P migration toward the Sc-terminated (010) face of ScSi from below, axes c < a < b, 1.7 P atoms/nm², from its most stable site 2.15 to 4.3 Å deep to that on the surface by rev-vdW-DF2 (remark: not checked against measurements; run without spin, though it may be magnetic; the saddle leads to a state with a displaced host atom; not the effective barrier, as the route passes a lower minimum that would trap the atom) => energy of the saddle point relative to the starting site, without zero-point energy 0.88 eV
B diffusion from a deeper to a shallower site at Co/Si-terminated CoSi$_{2}$(110), 1.2 B/nm², most stable site at 2.15–4.3 Å depth → most stable site at depth ≤ 2.15 Å by RPBE on rescaled rev-vdW-DF2 geometries (remark: not checked against measurements; a lower route may have been missed; the saddle leads to a state with a displaced host atom; not the effective barrier, as the route passes a lower minimum that would trap the atom) => energy of the saddle point relative to the starting site, without zero-point energy 0.85 eV
diffusion of S toward the bulk at the stepped Rh(211) surface, 1.4 S atoms/nm², from the lowest-energy site within 2.15 Å below the surface to the lowest-energy site at a depth of 2.15–4.3 Å by BEEF-vdW on rescaled rev-vdW-DF2 geometries (remark: not checked against measurements; a host atom moved far off its site; the saddle leads to a state with a displaced host atom; not the effective barrier, as the route passes a lower minimum that would trap the atom) => energy of the saddle point relative to the starting site, without zero-point energy 2.16 eV
H diffusion toward the bulk at the Al-terminated RuAl(100) surface, weakest-bound of 7 H adatoms per supercell (9.8 atoms/nm²), from its preferred subsurface site in the top 2.15 Å to its preferred site 2.15 to 4.3 Å below the surface, others still adsorbed by rev-vdW-DF2 (remark: not checked against measurements; not the effective barrier, as the route passes a lower minimum that would trap the atom) => energy of the saddle point relative to the starting site, without zero-point energy 0.21 eV
inward migration of fluorine at the Al/Co-terminated (110) surface of CoAl, weakest-bound of 3 F adatoms per supercell (4.4 atoms/nm²), from its preferred subsurface site in the top 2.15 Å to its preferred site 2.15 to 4.3 Å below the surface, others still adsorbed by BEEF-vdW on rescaled rev-vdW-DF2 geometries (remark: not checked against measurements; a lower route may have been missed; the saddle leads to a state with a displaced host atom; not the effective barrier, as the route passes a lower minimum that would trap the atom) => energy of the saddle point relative to the starting site, without zero-point energy 0.11 eV
Si migration toward the Al-terminated (110) face of Al$_{3}$Ta from below, areal density 1.4 Si nm⁻², outward hop from the lowest-energy site between 2.15 and 5 Å deep to the lowest-energy on-surface site by r²SCAN+rVV10 on rescaled rev-vdW-DF2 geometries (remark: not checked against measurements; metastable, as a structure with a displaced host atom lies over 1 eV lower; the saddle leads to a state with a displaced host atom; not the effective barrier, as the route passes a lower minimum that would trap the atom) => energy of the saddle point relative to the starting site, without zero-point energy 0.57 eV
inward diffusion of C at the Ni/Si-terminated NiSi(111) surface, axes b < a < c, 1.3 C atoms/nm², from its most stable site up to 2.15 Å deep to that 2.15 to 4.3 Å deep by RPBE on rescaled rev-vdW-DF2 geometries (remark: not checked against measurements; a host atom moved far off its site; not the effective barrier, as the route passes a lower minimum that would trap the atom) => energy of the saddle point relative to the starting site, without zero-point energy 1.18 eV
outward diffusion of H at the Mo(110) surface, the most weakly bound atom of an adsorbed layer of 10.7 H atoms/nm² (6 per cell), with the others left on the surface, from its most stable site 2.15 to 4.3 Å deep to that up to 2.15 Å deep by r²SCAN+rVV10 on rescaled rev-vdW-DF2 geometries (remark: not checked against measurements; not the effective barrier, as the route passes a lower minimum that would trap the atom) => energy of the saddle point relative to the starting site, without zero-point energy 0.35 eV